DFT results

According to r2SCAN+rVV10 with HSE06 band edges, triclinic HfZrO4 (001) [baddeleyite (001)] on tetragonal RuIn3 (001), lattice match 3 has a VBO (HfZrO4 − RuIn3) of -3.98 eV and a CBO (HfZrO4 − RuIn3) of 0.826 eV.
According to r2SCAN+rVV10 with HSE06 band edges, monoclinic Cu2SiSe3 (010) on orthorhombic BaNb2O6 (010) has a VBO (Cu2SiSe3 − BaNb2O6) of 3.61 eV and a CBO (Cu2SiSe3 − BaNb2O6) of 0.686 eV.
According to r2SCAN+rVV10 with HSE06 band edges, rhombohedral RbPrSe2 (0001) on cubic Si (111), lattice match 2 (remark: 4f levels left out) has a VBO (RbPrSe2 − Si) of 0.411 eV and a CBO (RbPrSe2 − Si) of 1.81 eV.
At the r2SCAN+rVV10 with HSE06 band edges level, orthorhombic PbZrO3 (001) on cubic ZnTe (100) shows a VBO (PbZrO3 − ZnTe) of -1.41 eV and a CBO (PbZrO3 − ZnTe) of 0.0861 eV.
At the r2SCAN+rVV10 with HSE06 band edges level, trigonal HfS2 (0001) on tetragonal MgF2 (100) shows a VBO (HfS2 − MgF2) of 4.58 eV and a CBO (HfS2 − MgF2) of -3.21 eV.
According to r2SCAN+rVV10 with HSE06 band edges, cubic SrF2 (110) on cubic ZnGa2O4 (110) has a VBO (SrF2 − ZnGa2O4) of -1.64 eV and a CBO (SrF2 − ZnGa2O4) of 3.01 eV.
At the r2SCAN+rVV10 with HSE06 band edges level, Pmn21 Cu3PSe4(010) on P-3m1 CaMg2As2(0001) shows a VBO (Cu3PSe4 − CaMg2As2) of -0.610 eV and a CBO (Cu3PSe4 − CaMg2As2) of -1.38 eV.
At the r2SCAN+rVV10 with HSE06 band edges level, SnSe (100) (Pnma) on rhombohedral CaGa2As2 (11-20), lattice match 3 shows a VBO (SnSe − CaGa2As2) of -1.59 eV and a CBO (SnSe − CaGa2As2) of -1.01 eV.